DFT results

PET-OMAD-S (machine-learned potential) predicts that Cd4HgS5 in P3m1 (-1.6% uniaxial strain along [0001]) has an elastic strain energy of 1.217 meV/atom and a uniaxial tensile stress (negative in compression) of -0.990 GPa.

PET-OMat-S (machine-learned potential) predicts that MnFe2Co2Ni7 in Pmmm (-3% biaxial strain in the (001) plane, other dimensions held) has an elastic strain energy of 22.40 meV/atom and a mean in-plane normal stress in the tension-positive convention of -11.08 GPa.

Tersoff (force field) predicts that GeSi$_{11}$ in Cm, No. 8 (biaxially strained by +1.2% in the (001) plane) has an elastic strain energy of 3.005 meV/atom and a mean in-plane normal stress in the tension-positive convention of 1.961 GPa.

MACE-MPA-0+D3(BJ) (machine-learned potential) gives TiSi$_{2}$O$_{6}$ in C2, No. 5 (biaxially strained by -0.75% in the (001) plane) an elastic strain energy of 0.347 meV/atom and a mean in-plane normal stress in the tension-positive convention of -0.503 GPa.